Simulation summary

the gas-phase dissociative ionization e⁻ + Zr(NH2)2 → Zr(NH2) + NH2⁺ + 2 e⁻ by B2GP-PLYP-D3(BJ)//ωB97X-D3(BJ) (remark: not checked against measurements; a ground state's spin is unsure; spin-contaminated) => thermochemical threshold at 0 K 15.35 eV
the gas-phase dissociative ionization e⁻ + SnCl2(OiPr) → SnCl(OiPr)⁺ + Cl + 2 e⁻ by r2SCAN-D4//ωB97X-D3(BJ) (remark: not checked against measurements) => thermochemical threshold at 0 K 10.89 eV
gas-phase O⁺ formation via e⁻ + SiO → Si + O⁺ + 2e⁻ by r2SCAN-D4//ωB97X-D3(BJ) (remark: not checked against measurements) => thermochemical threshold at 0 K 21.73 eV
dissociative ionization of gaseous IrCl(PF₃) by electron impact to give IrCl + PF₃⁺ + 2 e⁻ by r2SCAN-D4//ωB97X-D3(BJ) (remark: not checked against measurements) => thermochemical threshold at 0 K 13.64 eV